cubic FeSi (iron monosilicide) (P213, No. 198), same cell size and shape as OsSi by r²SCAN => electronic DOS in a window of about ±0.2 eV centered on the Fermi energy 0.769 states/eV per atom, electron spin polarization in an energy window around EF -44.56 %, largest local magnetic moment (spin contribution) 2.022 μB
ZrTiSe2Te2, 2D form by GGA-PBE (remark: doubtful) => work function 4.97 eV
cubic Na4BrCl3 (Pm-3m, No. 221), +4.5% (001) biaxial strain, out-of-plane dimension fixed by revPBE+D3(BJ) => computed Eg^dir 4.854 eV
tetragonal indium silver oxide InAgO (P4/mmm, No. 123) by GGA-PBE (remark: without LO-TO splitting) => highest phonon wavenumber at q = 0 (without LO–TO splitting) 325 1/cm
TaAs2 (I4/mmm) by GGA-PBEsol => enthalpy of formation -0.32 eV/atom
rock-salt hafnium monocarbide by TPSS => atomic volume 12.5 Å^3/atom
rhombohedral intermetallic YFe7Co3 (R-3c, No. 167) by GGA-PBE => a 7.198 Å, c lattice constant 20.02 Å
hexagonal SiC (silicon carbide) (P-6m2, No. 187) by DFT-LDA (remark: doubtful: it includes the strain energy of another functional's geometry) => enthalpy of formation 0.99 eV/atom; vs experiment: SiC (phase not stated): formation enthalpy -65 kJ/mol (298 K)
tetragonal Pd2GeSi (P4/mmm, No. 123), at a pressure of 8 GPa by revTPSS => electronic DOS in a window of about ±0.2 eV centered on the Fermi energy 0.372 states/eV per atom
monoclinic cesium iron gallium sulfide Cs2FeGaS4 (C2, No. 5), biaxially strained by +3% in the (001) plane by DFT-LDA => a 7.400 Å, b lattice parameter 12.10 Å, c lattice constant 5.568 Å, density 3.759 g/cm^3, mean nearest-neighbor separation 2.556 Å, minimum distance from S to its nearest neighbors 2.233 Å
hafnium titanium selenide HfTiSe4, 2D form by revPBE => work function 5.20 eV
rhombohedral intermetallic LaY (R3m, No. 160), biaxially strained by -1.5% in the (0001) plane by DFT-LDA => electronic DOS in a window of about ±0.2 eV centered on the Fermi energy 1.343 states/eV per atom, total energy per atom referenced to zero strain 3.787 meV per atom, mean in-plane stress (negative in compression) -1.334 GPa